Calculations on off-center Cl on the Al site in intermetallic Cu2Al3 in #164 (Al (1a) site) with r²SCAN (remark: not checked against measurements) yield a formation energy relative to the most stable Cl site in the extreme Cu-rich limit, where a native defect has zero formation energy of 0.49 eV, a formation energy relative to the most stable Cl site in the extreme Al-rich limit, where a native defect has zero formation energy of 1.12 eV and an E_f − E_f,min for Cl sites at mid-range chemical potentials of 0.73 eV.
With RPBE, we obtain for the point defect Cl_{i} in zirconium trialuminide (Al3Zr) in #139 (D0_23 structure) (remark: not checked against measurements; a host atom left its site as it relaxed) a formation energy relative to the most stable Cl site in the extreme Al-rich limit, where a native defect has zero formation energy of 3.04 eV, a formation energy relative to the most stable Cl site in the extreme Zr-rich limit, where a native defect has zero formation energy of 1.81 eV and an E_f − E_f,min for Cl sites at mid-range chemical potentials of 1.82 eV.
With r²SCAN, we obtain for off-center Cl on Ta's site in Al3Ta in I4/mmm (D022 structure) (remark: not checked against measurements) a formation energy relative to the most stable Cl site in the extreme Al-rich limit, where a native defect has zero formation energy of 0.00 eV, a formation energy relative to the most stable Cl site in the extreme Ta-rich limit, where a native defect has zero formation energy of 0.32 eV and an E_f − E_f,min for Cl sites at mid-range chemical potentials of 0.00 eV.
With GGA-PBEsol, we obtain for Cl on Al's site in RhAl in Pm-3m (remark: not checked against measurements) a formation energy relative to the most stable Cl site in the extreme Rh-rich limit, where a native defect has zero formation energy of 0.00 eV, a formation energy relative to the most stable Cl site in the extreme Al-rich limit, where a native defect has zero formation energy of 1.70 eV and an E_f − E_f,min for Cl sites at mid-range chemical potentials of 0.00 eV.
With RPBE, we obtain for the point defect Cl_{i} in rhodium monosilicide (RhSi) in #198 (remark: not checked against measurements; a host atom left its site as it relaxed; may not be converged with the cell's size) a formation energy relative to the most stable Cl site in the extreme Rh-rich limit, where a native defect has zero formation energy of 4.55 eV, a formation energy relative to the most stable Cl site in the extreme Si-rich limit, where a native defect has zero formation energy of 3.39 eV and an E_f − E_f,min for Cl sites at mid-range chemical potentials of 3.56 eV.
With GGA-PBEsol, we obtain for the point defect Cl_{i} in intermetallic Ni2Al3 in #164 (remark: not checked against measurements; a host atom left its site as it relaxed) a formation energy relative to the most stable Cl site in the extreme Ni-rich limit, where a native defect has zero formation energy of 0.08 eV, a formation energy relative to the most stable Cl site in the extreme Al-rich limit, where a native defect has zero formation energy of 1.00 eV and an E_f − E_f,min for Cl sites at mid-range chemical potentials of 0.54 eV.
Calculations on off-center Cl on the Al site in intermetallic Al2Ca in #227 with GGA-PBEsol (remark: not checked against measurements) yield a formation energy relative to the most stable Cl site in the extreme Al-rich limit, where a native defect has zero formation energy of 0.56 eV, a formation energy relative to the most stable Cl site in the extreme Ca-rich limit, where a native defect has zero formation energy of 0.00 eV and an E_f − E_f,min for Cl sites at mid-range chemical potentials of 0.00 eV.
With r²SCAN, we obtain for off-center Cl on Si's site in CaSi in Cmcm (remark: not checked against measurements) a formation energy relative to the most stable Cl site in the extreme Ca-rich limit, where a native defect has zero formation energy of 0.00 eV, a formation energy relative to the most stable Cl site in the extreme Si-rich limit, where a native defect has zero formation energy of 0.77 eV and an E_f − E_f,min for Cl sites at mid-range chemical potentials of 0.00 eV.